DFT results

r²SCAN run on Ag2OF [Cmme, no. 67] finished: density = 7.33 g/cm³, energy above competing phases = 80 meV/atom, cohesive energy = 2.94 eV/atom, states at Fermi level = 0.27 per eV per atom
r2SCAN+rVV10 run on In2CrTe6 [P1, no. 1] finished: density = 5.89 g/cm³, energy above competing phases = 46 meV/atom, cohesive energy = 2.99 eV/atom
r²SCAN run on V11Mn8Al5 [C2/m] finished: density = 5.75 g/cm³, cohesive energy = 4.24 eV/atom, states at Fermi level = 0.47 per eV per atom
r2SCAN+rVV10 run on RuNF2 [Pmma, no. 51] finished: density = 4.41 g/cm³, energy above competing phases = 147 meV/atom, cohesive energy = 4.43 eV/atom, states at Fermi level = 0.32 per eV per atom
r2SCAN+rVV10 run on Ru2Ag3As5 [I4/mmm] finished: density = 8.58 g/cm³, energy above competing phases = 319 meV/atom, cohesive energy = 3.78 eV/atom, states at Fermi level = 0.33 per eV per atom
r2SCAN+rVV10 run on RuO3 [P-1, no. 2] finished: density = 5.27 g/cm³, energy above competing phases = 257 meV/atom, cohesive energy = 4.50 eV/atom
r²SCAN run on Na8Sn4O11 [P1] finished: density = 4.78 g/cm³, energy above competing phases = 53 meV/atom, cohesive energy = 4.10 eV/atom
r²SCAN run on Be3SiB2 [I-42d] finished: density = 2.48 g/cm³, cohesive energy = 4.80 eV/atom
r²SCAN run on Y2CrC2 [Pnma, no. 62] finished: density = 5.25 g/cm³, energy above competing phases = 30 meV/atom, cohesive energy = 5.75 eV/atom, states at Fermi level = 0.51 per eV per atom
r²SCAN run on CoRh2Si2 [P-3m1, no. 164] finished: density = 8.25 g/cm³, cohesive energy = 5.65 eV/atom, states at Fermi level = 0.269 per eV per atom
r2SCAN+rVV10 run on Al2MoSe4 [C2/c] finished: density = 4.42 g/cm³, energy above competing phases = 140 meV/atom, cohesive energy = 4.21 eV/atom
r²SCAN run on SiAs2S5 [P21/c] finished: density = 2.71 g/cm³, energy above competing phases = 1 meV/atom, cohesive energy = 3.54 eV/atom
r²SCAN run on TiW2Ni [P21/m, no. 11] finished: density = 13.51 g/cm³, energy above competing phases = 24 meV/atom, cohesive energy = 6.51 eV/atom, states at Fermi level = 0.45 per eV per atom
r²SCAN run on CaMgNb2O6 [P42/nmc] finished: density = 4.96 g/cm³, energy above competing phases = 129 meV/atom, cohesive energy = 6.27 eV/atom, states at Fermi level = 0.30 per eV per atom
r²SCAN run on Li4MoO5 [P-1, no. 2] finished: density = 3.85 g/cm³, energy above competing phases = 11 meV/atom, cohesive energy = 4.90 eV/atom
r2SCAN+rVV10 run on In5BiSe [P-3m1, no. 164] finished: density = 7.01 g/cm³, energy above competing phases = 98 meV/atom, cohesive energy = 2.74 eV/atom, states at Fermi level = 0.40 per eV per atom